First-principles data

r2SCAN+rVV10 run on amorphous Ta2O5 with 4.7 OH per nm², reaction Hf(NEtMe)4 → Hf(NEtMe)3* + NEtMe* (Hf(NEtMe)4 = tetrakis(ethylmethylamido)hafnium), 1.27 nm² cell (remark: one patch of a glass that a learned potential made; other bonds change too; the slab has a lower form) finished: Bader charge of the reacting Ta atom at the transition state = 3.02 e, Bader charge of the reacting O atom at the transition state = -1.29 e, Bader charge of the reacting Hf atom at the transition state = 2.47 e, Bader charge of the reacting N atom at the transition state = -1.25 e
r2SCAN+rVV10 run on non-crystalline InGaZnO4 with 6.9 surface OH per nm², reaction O-H* + Ta(NtBu)(NEt2)3 → O-Ta(NtBu)(NEt2)2* + HNEt2 (first ligand exchange), cell cross-section 1.16 nm² parallel to the surface (remark: crowded by its periodic images; one patch of a glass that a learned potential made) finished: Bader charge of the reacting Ta atom at the transition state = 2.57 e, Bader charge of the reacting N atom at the transition state = -1.20 e
r2SCAN+rVV10 run on bare cubic TaN(100), distorted, etch step *NH + HCl(g) → Cl (on 1 Ta) + *NH-H (HCl splitting its H-Cl bond; once the site has reacted with 1 HCl), 1.54 nm² cell (remark: the ideal slab's distortion is peculiar to this cell) finished: Bader charge of the reacting Ta atom at the transition state = 1.84 e, Bader charge of the reacting N atom at the transition state = -1.54 e, Bader charge of the reacting Cl atom at the transition state = -0.50 e, Bader charge of the reacting H atom at the transition state = 0.38 e
r2SCAN+rVV10 run on non-crystalline SiO2 with 4.1 surface OH groups per square nanometer, reaction O-H* + TaCl5 → O-TaCl4* + HCl, cell footprint 1.45 nm² (remark: one patch of a glass that a learned potential made; the saddle may be that of another motion; the slab has a lower form) finished: Bader charge of the reacting Ta atom at the transition state = 2.67 e, Bader charge of the reacting Cl atom at the transition state = -0.33 e
r2SCAN+rVV10 run on bare Ta(110), reaction MoOCl4 → MoCl4* + O*, 1.23 nm² cell finished: Bader charge of the reacting Ta atom at the transition state = 0.36 e, Bader charge of the reacting Mo atom at the transition state = 0.67 e, Bader charge of the reacting O atom at the transition state = -1.22 e